We ran r²SCAN on Cr2VNb2N5 (P1) (P1 order) (remark: doubtful: the cells may be in different spin or electronic states, so their differences needn't come from the stated change) and found that its magnetic moment per atom is 0.50 Bohr magnetons per atom. When TaSn2S4Se2 (P3m1) is calculated with HSE06+D3(BJ), the theoretical band gap is 0.00 eV. When O₆TeW (R3̄) is calculated with HSE06, the absorption edge at α = 10 μm⁻¹ is 4.130 eV, the R(589 nm) is 15.80 %, the index of refraction at 589 nm is 2.320, the 589 nm extinction coefficient is 0.000, the index of refraction at 193 nm is 1.618 and the 193 nm extinction coefficient is 1.166. We ran r²SCAN on Co₃MoRu₄ (Cmm2) (under 1.5 GPa) and found that its magnetic moment per atom is 0.44 Bohr magnetons per atom. When chalcopyrite-type CuN₂P ((100)-plane biaxial strain: +1.6%, cell clamped out of plane) is calculated with r²SCAN (remark: doubtful), the reciprocal of the direction-averaged inverse hole effective mass is 2.085 m0. Experimentally, unstrained Nb3Si (A15, Pm-3n) has a band gap of 0 eV (a metal, no gap). When Cr3Si-type Nb₃Si (uniaxially strained by +2.4% along [001], zero transverse strain) is calculated with HSE06, the theoretical band gap is 0.00 eV. We ran PBEsol on CuMgRbS₂ (Cmme) and found that its D_calc is 3.346 g/cm^3, its average distance from each atom to its closest neighbor is 2.450 Å, its lattice parameter a is 6.176 Å, its cell length b is 13.73 Å, its c-axis length is 5.558 Å and its average distance from the Mg site to its 4 nearest neighbors is 2.471 Å. We ran WC on SrCdCr2O8 (I-4m2) and found that its theoretical band gap is 2.34 eV. We ran PET-OMat-S (machine-learned potential) on Ni5MgAs (P4/mmm) and found that its elastic constant C44 is 73.89 GPa, its Poisson's ratio (Voigt–Reuss–Hill average) is 0.333, its longitudinal sound speed in the polycrystalline material is 5.354 km/s, its isotropic aggregate VS is 2.677 km/s and its θD from elastic constants is 383.8 K. We ran r²SCAN on AsSbSc₂ (Imma) and found that its energy relative to the R3̄m ordering is 24.71 meV atom⁻¹. When C₈H₇BrO₂Ru (P1̄) is calculated with LDA, the theoretical band gap is 2.37 eV. When SSeZr (P6₃mc) (constrained to the SnSSe lattice) is calculated with r²SCAN+rVV10, the compression modulus is 35 GPa. We ran MACE-MPA-0 (machine-learned potential) on ZrAu4 (I4/m) (+2% biaxial strain in the (001) plane) and found that its V/N is 18.6 Å^3/atom. We ran PBEsol on AgLiO₄W (C2) (I4̄ atomic arrangement) and found that its lattice parameter a is 7.129 Å, its cell length b is 8.573 Å, its c-axis length is 5.041 Å, its D_calc is 5.528 g/cm^3 and its average distance from each atom to its closest neighbor is 1.890 Å. We ran r²SCAN+D3(BJ) on C19H14F6N2 (P-1) (at 0.5 GPa) (remark: doubtful: the cell isn't fully relaxed) and found that its theoretical min. direct gap is 1.917 eV. When Pd₃Sn₄ (R3̄m) is calculated with vdW-DF2, the theoretical band gap is 0.00 eV.